Computed values

crystal; symmetry; system; method; remark; result
V4AgS8; I-4m2; -; MACE-MPA-0 (machine-learned potential); -; "shear modulus (Hill average) 24.31 GPa; Young's modulus (Hill average) 63.12 GPa; elastic constant C11 88.37 GPa; elastic constant C12 27.68 GPa; elastic constant C13 40.80 GPa; elastic constant C33 73.79 GPa"
CdZn6Se3Te4; Cm; -; mBEEF; -; "computed widest gap near the Fermi level 0.647 eV; computed gap between filled and empty levels 0.647 eV"
Ti5Ta5Si6; Amm2; neutral Ta vacancy (next to 5 Si, 4 Ta and 6 Ti), 32-atom cell; HSE06; -; density of states within about 0.4 eV of the Fermi level 0.483 states/eV per atom
TiPt7; I4/mmm; (100) surface, 7.8 Å film; PBEsol; -; surface energy 2.4 J/m2
Ti5TaCo4; P4/mmm; (110)-oriented surface, 6.3 Å film; r2SCAN; doubtful; surface energy 2.3 J/m2
PtZn3; Pmmn; (100)-oriented surface, 6.5 Å film; OFR2; -; density of states within about 0.2 eV of the Fermi level 0.363 states/eV per atom
Sc3ZrO; Cm; -; r2SCAN; -; elastic Debye temperature 409.6 K
cotunnite-type EuCl2; -; -; PBEsol; -; magnetic moment 2.3 μB/atom
K2TlInAu4I8; P222; -; HSE06; -; mean distance from In to its 14 nearest neighbours 4.122 Å
Al5P4Sb; I-4; neutral Sb vacancy, 40-atom cell; HSE06; -; "computed widest gap near the Fermi level 0.958 eV; computed gap between filled and empty levels 0.730 eV; net spin moment of the cell 1 μB; largest spin moment on one atom 0.059 μB"
ZrTa2C3; I4/mmm; -; r2SCAN+rVV10; -; density of states within about 0.2 eV of the Fermi level 0.286 states/eV per atom
Ca5Mg; P4/mmm; neutral O interstitial, 24-atom cell, Ca-rich; HSE06; doubtful: it includes the strain energy of another functional's geometry; formation energy -5.3 eV
K6AsBi; P-6m2; -; HSE06; -; volume 42 Å³/atom
Pd4AlGaS6; P1; -; PBEsol; -; formation energy -0.5 eV/atom
PdTl2F5; P4/mmm; neutral Pd interstitial, 32-atom cell; PBEsol; -; density of states within about 0.4 eV of the Fermi level 0.234 states/eV per atom
TiS; P-6m2; P at the S position, 1 in 27; PBEsol; -; density of states within about 0.4 eV of the Fermi level 0.390 states/eV per atom
Ba2LaAg6; P6/mmm; (10-10) surface, 14.4 Å film; r2SCAN; -; density of states within about 0.2 eV of the Fermi level 0.631 states/eV per atom
Ca2MgO3; Immm; (001) surface, 9.8 Å film; r2SCAN+D3(BJ); -; surface energy 1.8 J/m2
Zr2Ti4CrN7; I4/mmm; Mn at the Ti position (site 1 of 2), 25% Mn; r2SCAN; not the ground state; "density of states within about 0.4 eV of the Fermi level 0.347 states/eV per atom; spin polarisation near the Fermi level 3.04 %; net spin moment of the cell 6.94 μB; largest spin moment on one atom 3.862 μB"
YCuF6; R-3; neutral F vacancy, 32-atom cell; r2SCAN; -; "net spin moment of the cell 7 μB; largest spin moment on one atom 1.265 μB"
K4PdAs2; R-3m; (11-20)-oriented surface, 8.3 Å film; BLYP; -; density of states within about 0.2 eV of the Fermi level 0.881 states/eV per atom
BaPbHf2O6; Amm2; Sn at the Pb position, 1 in 4; r2SCAN+rVV10; -; "computed widest gap near the Fermi level 3.607 eV; computed gap between filled and empty levels 3.607 eV"
Hf2Ni3; Cmce; -; PBEsol; -; volume 15 Å³/atom
YCo2AlC; Cmcm; -; r2SCAN; -; "lattice constant a 3.812 Å; lattice constant b 10.53 Å; lattice constant c 6.770 Å"